La2Ni3AuSn4 [P-4m2]
functional: DFT (r2SCAN)
nearest neighbours (Ni–Sn): 2.51 Å
nearest neighbours (Au–Sn): 2.69 Å
nearest neighbours (La–Sn): 3.38 Å

orthorhombic Sc3Co [Immm, #71]
functional: DFT (r2SCAN)
nearest neighbours (Sc–Co): 2.59 Å

monoclinic MgAl2TeS6 [C2/c, #15]
functional: DFT (r2SCAN)
nearest neighbours (Al–S): 2.23 Å
nearest neighbours (Mg–S): 2.50 Å
nearest neighbours (Te–S): 2.50 Å

trigonal TbDyO2(CN2) [P3m1, #156]
functional: DFT (r2SCAN)
nearest neighbours (C–N): 1.23 Å
nearest neighbours (Dy–O): 2.23 Å
nearest neighbours (Tb–O): 2.24 Å

hexagonal BaEuCd4 [P6/mmm, #191]
functional: DFT (r2SCAN)
nearest neighbours (Cd–Cd): 2.95 Å
nearest neighbours (Eu–Cd): 3.36 Å
nearest neighbours (Ba–Cd): 3.79 Å

tetragonal CaAu5Ga [I-4m2, #119]
functional: DFT (r2SCAN)
nearest neighbours (Au–Ga): 2.64 Å
nearest neighbours (Au–Au): 2.80 Å
nearest neighbours (Ca–Au): 3.05 Å

tetragonal Cu2FeInSe4 [I-42m, #121]
functional: DFT (r2SCAN)
nearest neighbours (Cu–Se): 2.41 Å
nearest neighbours (Fe–Se): 2.41 Å
nearest neighbours (In–Se): 2.61 Å

SrCaAg [I4mm]
functional: DFT (r2SCAN)
nearest neighbours (Ca–Ag): 3.20 Å
nearest neighbours (Sr–Ag): 3.38 Å

orthorhombic Hf4Zn3Al [Pmm2, #25]
functional: DFT (r2SCAN)
nearest neighbours (Zn–Al): 2.53 Å
nearest neighbours (Zn–Zn): 2.53 Å
nearest neighbours (Hf–Zn): 2.83 Å

orthorhombic CaAuZnAl2 [Imm2, #44]
functional: DFT (r2SCAN)
nearest neighbours (Au–Al): 2.50 Å
nearest neighbours (Zn–Al): 2.58 Å
nearest neighbours (Ca–Au): 3.21 Å

orthorhombic PdAg [Pmmn, #59]
functional: DFT (r2SCAN)
nearest neighbours (Pd–Ag): 2.78 Å

monoclinic Sr6Pd2N [P2_1/c, #14]
functional: DFT (r2SCAN)
nearest neighbours (Sr–N): 2.57 Å
nearest neighbours (Sr–Pd): 3.07 Å

tetragonal CaAgZnGe2 [I-4m2, #119]
functional: DFT (r2SCAN)
nearest neighbours (Ge–Ge): 2.44 Å
nearest neighbours (Ag–Ge): 2.61 Å
nearest neighbours (Zn–Ge): 2.61 Å
nearest neighbours (Ca–Ge): 3.25 Å

orthorhombic AgScPaS4 [Imma, #74]
functional: DFT (r2SCAN)
nearest neighbours (Ag–S): 2.56 Å
nearest neighbours (Sc–S): 2.60 Å
nearest neighbours (Pa–S): 2.72 Å

trigonal CaPdSeO6 [P312, #149]
functional: DFT (r2SCAN)
nearest neighbours (Se–O): 1.81 Å
nearest neighbours (Pd–O): 1.99 Å
nearest neighbours (Ca–O): 2.36 Å

tetragonal Cu2Au6Ga [P4_2/mnm, #136]
functional: DFT (r2SCAN)
nearest neighbours (Au–Ga): 2.62 Å
nearest neighbours (Cu–Au): 2.71 Å

tetragonal Sr2Pt3CuGa4 [P-4m2, #115]
functional: DFT (r2SCAN)
nearest neighbours (Cu–Ga): 2.51 Å
nearest neighbours (Pt–Ga): 2.51 Å
nearest neighbours (Sr–Pt): 3.33 Å

monoclinic Li2TcGaH6 [Cm, #8]
functional: DFT (r2SCAN)
nearest neighbours (Tc–H): 1.66 Å
nearest neighbours (Li–H): 1.84 Å
nearest neighbours (Ga–H): 1.96 Å

orthorhombic C4H6CuO5 [Pmn2_1, #31]
functional: r2SCAN+rVV10
nearest neighbours (H–O): 0.97 Å
nearest neighbours (H–C): 1.09 Å
nearest neighbours (C–O): 1.26 Å
nearest neighbours (Cu–O): 1.94 Å

monoclinic RbSbCl2F2 [P2/c, #13]
functional: r2SCAN+rVV10
nearest neighbours (Sb–F): 1.95 Å
nearest neighbours (Sb–Cl): 2.62 Å
nearest neighbours (Rb–F): 2.98 Å

rhombohedral CsAgRu2O8 [R-3, #148]
functional: DFT (r2SCAN)
nearest neighbours (Ru–O): 1.73 Å
nearest neighbours (Ag–O): 2.30 Å
nearest neighbours (Cs–O): 3.19 Å

orthorhombic ScHf3Co4 [Pmmm, #47]
functional: DFT (r2SCAN)
nearest neighbours (Hf–Co): 2.69 Å
nearest neighbours (Sc–Co): 2.74 Å

orthorhombic ScAl2 [Cmmm, #65]
functional: DFT (r2SCAN)
nearest neighbours (Sc–Al): 2.85 Å
nearest neighbours (Al–Al): 2.88 Å

monoclinic SrLaI5 [P2_1/m, #11]
functional: r2SCAN+rVV10
nearest neighbours (La–I): 3.18 Å
nearest neighbours (Sr–I): 3.27 Å

monoclinic Rb2UI2Br4 [C2/m, #12]
functional: r2SCAN+U
nearest neighbours (U–Br): 2.77 Å
nearest neighbours (U–I): 3.05 Å
nearest neighbours (Rb–Br): 3.61 Å

trigonal Ta3Mn8Zn [P3m1, #156]
functional: DFT (r2SCAN)
nearest neighbours (Mn–Mn): 2.39 Å
nearest neighbours (Mn–Zn): 2.81 Å
nearest neighbours (Ta–Mn): 2.84 Å
nearest neighbours (Ta–Ta): 2.84 Å

tetragonal HfTiZn [P4/mmm, #123]
functional: DFT (r2SCAN)
nearest neighbours (Ti–Zn): 2.76 Å
nearest neighbours (Hf–Zn): 2.88 Å

tetragonal Er2Os3Ga10 [P4/mbm, #127]
functional: DFT (r2SCAN)
nearest neighbours (Os–Ga): 2.61 Å
nearest neighbours (Ga–Ga): 2.62 Å
nearest neighbours (Er–Ga): 2.91 Å

orthorhombic Y2Sc5Ir3 [Cmc2_1, #36]
functional: DFT (r2SCAN)
nearest neighbours (Sc–Ir): 2.60 Å
nearest neighbours (Y–Ir): 2.90 Å

monoclinic Ba2Bi2CuZnF14 [C2/c, #15]
functional: DFT (r2SCAN)
nearest neighbours (Cu–F): 1.90 Å
nearest neighbours (Zn–F): 1.92 Å
nearest neighbours (Bi–F): 2.20 Å
nearest neighbours (Ba–F): 2.64 Å

trigonal LiRaPO4 [P31c, #159]
functional: DFT (r2SCAN)
nearest neighbours (P–O): 1.54 Å
nearest neighbours (Li–O): 1.92 Å
nearest neighbours (Ra–O): 2.85 Å

monoclinic zinc chromate (ZnCrO4) [C2/m, #12]
functional: DFT (r2SCAN)
nearest neighbours (Cr–O): 1.61 Å
nearest neighbours (Zn–O): 2.00 Å